DFT results

At the SevenNet-0 (machine-learned potential) level, MgSiO3 [C2/m, No. 12] (+2.25% uniaxial strain along [010]) shows a strain energy of 4.488 meV per atom and an axial stress under uniaxial loading (tensile positive) of 6.104 GPa.

According to PET-OMAD-S (machine-learned potential), SnCd2Se3 [I4/mmm] (-2.4% biaxial strain in the (100) plane) has a strain energy of 8.777 meV per atom and an average in-plane stress (tensile positive) of -2.539 GPa.

At the PET-MAD-S 1.6 (machine-learned potential) level, ordered Sn0.5Ge0.5 [R-3m, No. 166] (+0.75% uniaxial strain along [11-20]) shows a strain energy of 0.365 meV per atom and an axial stress under uniaxial loading (tensile positive) of 0.522 GPa.

At the PET-OMAD-S+D3(BJ) (machine-learned potential) level, ordered Ge0.25Si0.75O2 [Cmmm, No. 65] (+1.6% biaxial strain in the (001) plane, other dimensions held) shows a strain energy of 7.223 meV per atom and an average in-plane stress (tensile positive) of 8.482 GPa.

According to PET-OMat-S+D3(BJ) (machine-learned potential), Li3VO4 [Pmn21] (+0.75% biaxial strain in the (001) plane) has a strain energy of 0.505 meV per atom and an average in-plane stress (tensile positive) of 1.008 GPa.

At the MACE-MPA-0 (machine-learned potential) level, Pb2TiSnO6 [I4mm, No. 107] (+1.5% biaxial strain in the (001) plane) shows a strain energy of 3.883 meV per atom and an average in-plane stress (tensile positive) of 2.719 GPa.

At the DFT (PBEsol) level, Ag3Cu3Sn2 [Pmm2, No. 25] (-3% biaxial strain in the (001) plane, other dimensions held) shows a strain energy of 25.15 meV per atom and an average in-plane stress (tensile positive) of -9.019 GPa.

At the DFT (PBEsol) level, NbWAl10 [P312] (-0.75% biaxial strain in the (0001) plane) shows a strain energy of 1.465 meV per atom and an average in-plane stress (tensile positive) of -2.041 GPa.